Crystal; Case; Theory; Remark; Result
low-density amorphous InGaZnO₄ (5.24 g/cm³); "In atom (bonded to 5 O; to 6 O without the defect; 3.16 Å from the defect) at interstitial H (charge +1; as a hydroxyl; nearest metals Ga at 2.4 Å, Zn at 2.5 Å, In at 2.9 Å, Zn at 2.9 Å and Zn at 3.0 Å)"; r²SCAN; "such values missed their lab check, which had only other elements; a learned potential made the glass; includes a lasting rearrangement of the glass"; "quadrupole coupling constant C_Q of ¹¹⁵In 150 MHz; quadrupolar asymmetry parameter η_Q 0.20"
amorphous multicomponent oxide with In, Ga and Zn cations in a mole ratio of 4:1:1; "In atom (bonded to 5 O; 3.92 Å from the defect) at an O vacancy holding two H (charge 0; as two H on metals; the missing O was bonded to 3 In and 1 Ga; nearest metals In at 2.2 Å, In at 2.2 Å, In at 2.2 Å, Ga at 2.3 Å and In at 3.1 Å)"; r²SCAN; "such values missed their lab check, which had only other elements; a learned potential made the glass"; "quadrupole coupling constant C_Q of ¹¹⁵In -75 MHz; quadrupolar asymmetry parameter η_Q 0.36"
amorphous multicomponent oxide with In, Ga and Zn cations in a mole ratio of 10:1:1; In atom (bonded to 5 O at 2.03 to 2.19 Å), defect-free, quenched sample 3; r²SCAN; "such values missed their lab check, which had only other elements; a learned potential made the glass"; "quadrupole coupling constant C_Q of ¹¹⁵In 269 MHz; quadrupolar asymmetry parameter η_Q 0.49"
amorphous In2O3; In atom (bonded to 6 O at 2.08 to 2.27 Å), defect-free, quenched sample 2; HSE06 on r2SCAN geometries; "such values missed their lab check, which had only other elements; a learned potential made the glass"; quadrupole coupling constant C_Q of ¹¹⁵In 215 MHz